Simulation summary

At the r2SCAN with half a core hole level, an O atom (of a hydroxyl; neighbours Zn at 2.03 Å (which has 4 O), In at 2.15 Å (6 O), In at 2.29 Å (6 O); H at 1.011 Å; 1.01 Å from the defect) at interstitial H (charge +1; as a hydroxyl; nearest metals In at 2.6 Å, Zn at 2.7 Å, In at 2.7 Å, Ga at 2.7 Å and In at 3.0 Å) in a-In–Ga–Zn–O with cation ratio In:Ga:Zn = 2:1:2 (remark: such values missed their lab check; a learned potential made the glass) shows a shift of the onset of the O K-edge absorption (relative to the same atom without the defect) of 2.16 eV and a shift of the centroid of the O K-edge absorption (relative to the same atom without the defect) of 1.50 eV.
According to r2SCAN with a full core hole, an O atom (neighbours Ga at 1.93 Å (which has 5 O), Ga at 1.99 Å (5 O), Ga at 2.03 Å (4 O), In at 2.28 Å (5 O); 2.35 Å from the defect) at an O vacancy (charge 0; the missing O was bonded to 1 In and 2 Ga; nearest metals Ga at 1.6 Å, Ga at 1.8 Å, In at 2.5 Å, Ga at 3.0 Å and Zn at 3.2 Å) in amorphous In-Ga-Zn oxide (In:Ga:Zn = 1:3:2) (remark: such values missed their lab check; a learned potential made the glass) has a shift of the onset of the O K-edge absorption (relative to the same atom without the defect) of -0.56 eV and a shift of the centroid of the O K-edge absorption (relative to the same atom without the defect) of -0.41 eV.
According to LAK with a full core hole on r2SCAN geometries, an O atom (neighbours Zn at 1.98 Å (which has 4 O), Zn at 2.00 Å (5 O), Zn at 2.08 Å (4 O), In at 2.18 Å (5 O); 2.71 Å from the defect) at an O vacancy (charge +2; the missing O was bonded to 2 In and 1 Zn; nearest metals Zn at 2.3 Å, In at 2.3 Å, In at 2.8 Å, In at 3.1 Å and In at 3.2 Å) in amorphous In-Ga-Zn oxide (In:Ga:Zn = 2:1:3) (remark: such values missed their lab check; a learned potential made the glass) has a shift of the onset of the O K-edge absorption (relative to the same atom without the defect) of -0.35 eV and a shift of the centroid of the O K-edge absorption (relative to the same atom without the defect) of 0.13 eV.
According to r2SCAN with a full core hole, an O atom (of a hydroxyl; neighbours Zn at 1.89 Å (which has 4 O), Zn at 1.94 Å (4 O), Zn at 2.05 Å (4 O); H at 1.060 Å; 1.06 Å from the defect) at interstitial H (charge +1; as a hydroxyl; nearest metals Zn at 2.4 Å, Zn at 2.4 Å, Zn at 2.5 Å, Zn at 2.6 Å and In at 2.6 Å) in amorphous In-Zn oxide (In:Zn = 1:2) (remark: such values missed their lab check; a learned potential made the glass) has a shift of the onset of the O K-edge absorption (relative to the same atom without the defect) of 1.30 eV and a shift of the centroid of the O K-edge absorption (relative to the same atom without the defect) of 1.12 eV.
According to r2SCAN with half a core hole, an O atom (of a hydroxyl; neighbours Ga at 1.86 Å (which has 4 O), Ga at 1.95 Å (5 O); H at 1.009 Å; 1.01 Å from the defect) at interstitial H (charge +1; as a hydroxyl; nearest metals Ga at 2.4 Å, Ga at 2.4 Å, Ga at 2.6 Å, Ga at 2.7 Å and Ga at 3.4 Å) in amorphous form of Ga2O3 (remark: such values missed their lab check; a learned potential made the glass) has a shift of the onset of the O K-edge absorption (relative to the same atom without the defect) of 2.50 eV and a shift of the centroid of the O K-edge absorption (relative to the same atom without the defect) of 1.68 eV.
According to r2SCAN with a full core hole, an O atom (neighbours Ga at 1.82 Å (which has 4 O), Ga at 1.88 Å (4 O), Zn at 2.03 Å (5 O); 3.13 Å from the defect) at an O vacancy (charge 0; the missing O was bonded to 2 Ga and 1 Zn; nearest metals Ga at 1.6 Å, Ga at 1.9 Å, Zn at 2.6 Å, Ga at 3.0 Å and Ga at 3.1 Å) in a-In–Ga–Zn–O with cation ratio In:Ga:Zn = 1:2:1 (remark: such values missed their lab check; a learned potential made the glass) has a shift of the onset of the O K-edge absorption (relative to the same atom without the defect) of -0.34 eV and a shift of the centroid of the O K-edge absorption (relative to the same atom without the defect) of 0.15 eV.
According to r2SCAN with half a core hole, an O atom (neighbours Zn at 2.00 Å (which has 4 O), In at 2.03 Å (5 O), In at 2.23 Å (6 O), In at 2.39 Å (6 O); 2.11 Å from the defect) at an O vacancy (charge +2; the missing O was bonded to 4 In; nearest metals In at 1.8 Å, In at 2.4 Å, In at 2.9 Å, In at 3.0 Å and Zn at 3.2 Å) in amorphous In-Zn oxide (In:Zn = 5:1) (remark: such values missed their lab check; a learned potential made the glass) has a shift of the onset of the O K-edge absorption (relative to the same atom without the defect) of -0.40 eV and a shift of the centroid of the O K-edge absorption (relative to the same atom without the defect) of -0.46 eV.
At the r2SCAN with half a core hole level, an O atom (of a hydroxyl; neighbours Ga at 1.88 Å (which has 4 O), In at 2.12 Å (6 O); H at 0.994 Å; 0.99 Å from the defect) at interstitial H (charge +1; as a hydroxyl; nearest metals Ga at 2.5 Å, In at 2.7 Å, In at 2.7 Å, Ga at 2.8 Å and In at 3.1 Å) in amorphous InGaO_x (In/Ga = 1/1) (remark: such values missed their lab check; a learned potential made the glass) shows a shift of the onset of the O K-edge absorption (relative to the same atom without the defect) of 1.80 eV and a shift of the centroid of the O K-edge absorption (relative to the same atom without the defect) of 1.76 eV.
At the LAK with a full core hole on r2SCAN geometries level, an O atom (neighbours Ga at 1.82 Å (which has 4 O), Ga at 1.88 Å (4 O), In at 2.28 Å (6 O); 2.59 Å from the defect) at an O vacancy (charge 0; the missing O was bonded to 2 In and 1 Ga; nearest metals In at 1.7 Å, In at 2.1 Å, Ga at 2.4 Å, Ga at 3.1 Å and Ga at 3.4 Å) in a-InGaZnO4 (cooling rate 270 K/ps) (remark: such values missed their lab check; a learned potential made the glass; the structure isn't a minimum in HSE06) shows a shift of the onset of the O K-edge absorption (relative to the same atom without the defect) of -0.26 eV and a shift of the centroid of the O K-edge absorption (relative to the same atom without the defect) of -0.23 eV.
At the r2SCAN with a full core hole level, an O atom (of a hydroxyl; neighbours Ga at 1.88 Å (which has 5 O), Ga at 1.88 Å (4 O); H at 0.971 Å; 0.97 Å from the defect) at interstitial H (charge +1; as a hydroxyl; nearest metals Ga at 2.4 Å, Ga at 2.5 Å, Ga at 2.7 Å, Ga at 2.7 Å and In at 3.5 Å) in amorphous In-Ga oxide (In:Ga = 1:5) (remark: such values missed their lab check; a learned potential made the glass; includes a lasting rearrangement of the glass) shows a shift of the onset of the O K-edge absorption (relative to the same atom without the defect) of 2.74 eV and a shift of the centroid of the O K-edge absorption (relative to the same atom without the defect) of 1.09 eV.
According to r2SCAN with a full core hole, an O atom (neighbours Ga at 1.80 Å (which has 4 O), Ga at 1.86 Å (5 O), In at 2.33 Å (6 O); 2.6 Å from the defect) at an O vacancy (charge 0; the missing O was bonded to 3 Ga; nearest metals Ga at 1.6 Å, Ga at 2.0 Å, Ga at 2.1 Å, In at 3.3 Å and Ga at 3.4 Å) in amorphous In-Ga oxide (In:Ga = 1:2) (remark: such values missed their lab check; a learned potential made the glass; includes a lasting rearrangement of the glass) has a shift of the onset of the O K-edge absorption (relative to the same atom without the defect) of -0.39 eV and a shift of the centroid of the O K-edge absorption (relative to the same atom without the defect) of -0.38 eV.
According to r2SCAN with a full core hole, an O atom (neighbours Zn at 1.97 Å (which has 4 O), In at 2.11 Å (4 O), In at 2.17 Å (6 O); 2.33 Å from the defect) at an O vacancy (charge +2; the missing O was bonded to 3 In and 1 Zn; nearest metals In at 2.1 Å, In at 2.2 Å, Zn at 2.3 Å, In at 2.7 Å and Zn at 3.2 Å) in amorphous InZnO_x (In/Zn = 2/1) (remark: such values missed their lab check; a learned potential made the glass; includes a lasting rearrangement of the glass) has a shift of the onset of the O K-edge absorption (relative to the same atom without the defect) of -0.28 eV and a shift of the centroid of the O K-edge absorption (relative to the same atom without the defect) of -0.75 eV.
At the LAK with a full core hole on r2SCAN geometries level, an O atom (neighbours Ga at 1.85 Å (which has 4 O), Ga at 1.91 Å (3 O), Zn at 1.94 Å (4 O); 3.21 Å from the defect) at an O vacancy (charge 0; the missing O was bonded to 3 Ga; nearest metals Ga at 1.4 Å, Ga at 1.7 Å, Ga at 2.4 Å, Zn at 3.4 Å and Zn at 3.7 Å) in amorphous GaZnO_x (Ga/Zn = 1/2) (remark: such values missed their lab check; a learned potential made the glass; includes a lasting rearrangement of the glass) shows a shift of the onset of the O K-edge absorption (relative to the same atom without the defect) of -0.20 eV and a shift of the centroid of the O K-edge absorption (relative to the same atom without the defect) of 0.08 eV.
At the LAK with a full core hole on r2SCAN geometries level, an O atom (neighbours Ga at 1.85 Å (which has 4 O), Zn at 2.01 Å (3 O), Zn at 2.07 Å (5 O), Ga at 2.13 Å (5 O); 2.76 Å from the defect) at an O vacancy (charge 0; the missing O was bonded to 1 Ga and 3 Zn; nearest metals Zn at 1.7 Å, Zn at 1.7 Å, Zn at 1.9 Å, Ga at 2.1 Å and Ga at 3.3 Å) in amorphous In-Ga-Zn oxide (In:Ga:Zn = 1:3:6) (remark: such values missed their lab check; a learned potential made the glass) shows a shift of the onset of the O K-edge absorption (relative to the same atom without the defect) of -0.17 eV and a shift of the centroid of the O K-edge absorption (relative to the same atom without the defect) of -0.19 eV.
According to r2SCAN with half a core hole, an O atom (neighbours Zn at 1.95 Å (which has 3 O), Zn at 1.97 Å (4 O), Zn at 2.02 Å (4 O), Zn at 2.02 Å (4 O); 2.99 Å from the defect) at an O vacancy (charge 0; the missing O was bonded to 2 Ga and 1 Zn; nearest metals Ga at 1.5 Å, Ga at 1.5 Å, Zn at 2.1 Å, Zn at 3.0 Å and Zn at 3.4 Å) in amorphous GaZnO_x (Ga/Zn = 1/5) (remark: such values missed their lab check; a learned potential made the glass) has a shift of the onset of the O K-edge absorption (relative to the same atom without the defect) of -0.24 eV and a shift of the centroid of the O K-edge absorption (relative to the same atom without the defect) of 0.00 eV.
At the LAK with a full core hole on r2SCAN geometries level, an O atom (neighbours Ga at 1.81 Å (which has 4 O), Ga at 1.87 Å (4 O), Zn at 1.92 Å (4 O); 2.65 Å from the defect) at an O vacancy (charge 0; the missing O was bonded to 1 In, 2 Ga and 1 Zn; nearest metals In at 1.6 Å, Ga at 1.7 Å, Ga at 2.3 Å, Zn at 2.8 Å and Ga at 3.4 Å) in a-In–Ga–Zn–O with cation ratio In:Ga:Zn = 2:3:1 (remark: such values missed their lab check; a learned potential made the glass) shows a shift of the onset of the O K-edge absorption (relative to the same atom without the defect) of -0.46 eV and a shift of the centroid of the O K-edge absorption (relative to the same atom without the defect) of 0.10 eV.